| Formula | Case | Method | Result |
|---|---|---|---|
| reactant complex of the gas-phase ligand exchange Sb(N(CH3)2)3 + SiH2Cl2 → Sb(N(CH3)2)2Cl + SiH2ClN(CH3)2 | multiplicity: singlet | ωB97X-D3(BJ) | r(Si–N) for the bond made in the reaction 2.12 Å; Mayer bond order of the Si–N bond formed in the reaction 0.49 |
| third transition state in the aqueous cleavage of the Si-N bond of Si(NH2)2-NH in the ring Si(NH2)2NH(SiH2NH)3 (a cluster model of silicon nitride) by water | 3 further explicit waters, in pure water, associative path; at this point: H transfer | B3LYP-D4/C-PCM | Si-N bond distance (bond to the leaving group) 2.053 Å; magnitude of the imaginary frequency ν‡ 582 1/cm |
| second transition state in the aqueous cleavage of the Si-N bond of Si(CH2SiH3)(OH)2-NHSiH3 (a cluster model of SiCN) by HO2⁻ (keeping its O-O bond) | 3 further explicit waters, etchant at 1 mol/L, associative path; at this point: H transfer | B3LYP-D4/C-PCM | Si-N bond distance (bond to the leaving group) 1.949 Å; magnitude of the imaginary frequency ν‡ 898 1/cm |
| SiF$_3$-NHSiF$_3$ cluster model of silicon nitride at the third transition state of Si–N cleavage by HF$_2$⁻(aq) | 3 further explicit waters, etchant at 1 mol/L, associative path; at this point: Si-F forms and 2 H transfers | B3LYP-D4/C-PCM | Si-N bond distance (bond to the leaving group) 1.759 Å; magnitude of the imaginary frequency ν‡ 92 1/cm; forming Si–F bond distance 2.551 Å; ∠(forming bond, bond to LG) 81 deg |
| protonolysis reaction SiF(NH$_2$)$_3$(g) + NH$_3$(g) → Si(NH$_2$)$_4$(g) + HF(g) | - | ωB97X-D3(BJ) | newly formed Si–N bond distance in product 1 1.72 Å; Mayer bond order (MBO) of the newly formed Si–N bond in the first product 1.18; Hirshfeld stockholder charge on the first product's silicon atom 0.46 e; new H–F bond length in the second product 0.93 Å; MBO(H–F) for the new bond in the second product 0.97 |
| the product complex of the gas-phase silylation Ti(N(CH3)2)2Cl2 + Si2H6 → Ti(N(CH3)2)(SiH3)Cl2 + SiH3N(CH3)2 | singlet | ωB97X-D3(BJ) | r(Si–N) for the bond made in the reaction 1.78 Å; Mayer bond order of the Si–N bond formed in the reaction 0.85 |
| first intermediate in the aqueous cleavage of the Si-N bond of Si(OPO(OH)2)(OH)2-NHSiH3 (a cluster model of nitride in phosphoric acid) by HF with H3PO4 | 3 further explicit waters, etchant at 1 mol/L, its parts already together, associative path; at this point: adduct | B3LYP-D4/C-PCM | Si-N bond distance (bond to the leaving group) 1.975 Å |
| fourth transition state (TS4) of OH⁻ attack on the Si-N bond of the silicon nitride model cluster Si(OH)$_3$-NH$_2$ in water | 2 further explicit waters, etchant at 1 mol/L, associative path; at this point: Si-N breaks | B3LYP-D4/C-PCM | Si-N bond distance (bond to the leaving group) 2.470 Å; magnitude of the imaginary frequency ν‡ 155 1/cm |